Simulation summary

| Compound | Space group | System | Method | Remark | Calculated band gap narrowing [eV] | Valence band edge relative to the perfect crystal's [eV] | Conduction band edge relative to the perfect crystal's [eV] |
|---|---|---|---|---|---|---|---|
| InN | P63mc | I2 stacking fault on (0001), repeated every 52 Å | r2SCAN meta-GGA | not checked against measurements | 0.058 | 0.038 | -0.020 |
| Si | P6₃/mmc, hexagonal | extrinsic-type stacking fault on the (0001) plane, periodic images 54 Å apart | TASK on r2SCAN geometries | not checked against measurements; a shift away from the gap comes only from the repetition | -0.025 | -0.023 | 0.002 |
| CdS | P6₃mc, hexagonal | I1-type BSF on (0001), ε_∥ = +2% (biaxial, in-plane, tension positive), repeat distance 50 Å | TASK on r2SCAN geometries | not checked against measurements | 0.021 | 0.005 | -0.016 |
| AlAs | F4̄3m, cubic | intrinsic stacking fault (ISF) on (111), periodic images 46 Å apart | TASK on r2SCAN geometries | not checked against measurements; a shift away from the gap comes only from the repetition | -0.015 | 0.023 | 0.038 |
| InAs | F4̄3m, cubic | APB on (110), after in-plane rigid-body translation from the ideal structure, 3% tensile strain normal to the plane, including work against the constant stress, fault spacing 31 Å | TASK on r2SCAN geometries | not checked against measurements | 0.312 | 0.267 | -0.045 |
| AlN | F-43m | twin lamella three spacings thick on (111), both faces together, repeated every 53 Å | TASK on r2SCAN geometries | not checked against measurements | 0.161 | 0.144 | -0.017 |
| InP | F4̄3m, cubic | CTB on (111), rotation twin, repeat distance 34 Å along the normal | TASK on r2SCAN geometries | not checked against measurements; a shift away from the gap comes only from the repetition | -0.006 | 0.005 | 0.011 |
| CdTe | F4̄3m, cubic | APB on (110), after in-plane rigid-body translation from the ideal structure, repeat period 30 Å | TASK on r2SCAN geometries | not checked against measurements | 0.950 | 0.600 | -0.350 |
| SiC | P63mc | single Shockley stacking fault (4,2) on (0001), 6H polytype, Zhdanov numbers counted towards the Si face, repeated every 45 Å | HSE06 on r2SCAN geometries | a shift away from the gap comes only from the repetition | 0.199 | -0.005 | -0.203 |
| BAs | F-43m | inclusion of four hexagonally stacked layers on (111), both faces together, repeated every 53 Å | HSE06 on r2SCAN geometries | not checked against measurements; a shift away from the gap comes only from the repetition | 0.072 | 0.108 | 0.036 |
| InSb | F4̄3m, cubic | shifted (110) APB, after in-plane rigid-body translation from the ideal structure, repeat period 30 Å | HSE06 on r2SCAN geometries | not checked against measurements; the cell has little or no gap; a shift away from the gap comes only from the repetition | 0.043 | 0.118 | 0.075 |
| BeSe | F4̄3m, cubic | CTB on (111), rotation twin, repeat distance 36 Å along the normal | TASK on r2SCAN geometries | not checked against measurements; a shift away from the gap comes only from the repetition | -0.045 | 0.008 | 0.053 |
| PbTe | Fm3̄m, cubic | coherent (111) twin boundary with cations at the boundary plane, periodic images 30 Å apart | HSE06 on r2SCAN geometries | not checked against measurements; a shift away from the gap comes only from the repetition | 0.030 | -0.035 | -0.065 |
| ZnO | P6₃mc, hexagonal | I1-type BSF on (0001), periodic images 50 Å apart | TASK on r2SCAN geometries | not checked against measurements | 0.030 | 0.016 | -0.014 |
| GaAs | F4̄3m, cubic | APB on (110), one fault every 30 Å, translated parallel to the plane from the ideal position, stretched 2% along both in-plane axes | r2SCAN meta-GGA | not checked against measurements | 0.232 | 0.230 | -0.002 |
| GaN | P6₃mc, hexagonal | I1-type BSF on (0001), ε_xx = ε_yy = −2% with x and y in the plane, one per 50 Å in a periodic cell | r2SCAN meta-GGA | not checked against measurements | 0.017 | 0.007 | -0.010 |